[rev-vdW-DF2] TS geometry for migration of atomic nitrogen into Ir(111), θ_N = 1.7 atoms/nm², between the lowest energy minima in the depth ranges 0–2.15 Å and 2.15–4.3 Å: h_N above the clean-surface top atomic plane = -1.98 Å, r(N–nearest Ir) = 1.84 Å, AIM atomic charge q_N = -0.77 e
[rev-vdW-DF2] nitrogen atom adsorbed on the (110) surface of molybdenum, most favorable site, 1.8 N atoms nm⁻²: h_N above the clean-surface top atomic plane = 1.15 Å, r(N–nearest Mo) = 1.96 Å, AIM atomic charge q_N = -1.18 e
[rev-vdW-DF2] (0001) face of ruthenium with one nitrogen atom incorporated substitutionally in its first atomic layer, N moves off-site on relaxation (remark: metastable, as the impurity lies lower away from the site): h_N above the clean-surface top atomic plane = 1.12 Å, N off-centering distance = 2.26 Å, r(N–nearest Ru) = 1.83 Å, AIM atomic charge q_N = -0.74 e, maximum host-atom displacement = 0.12 Å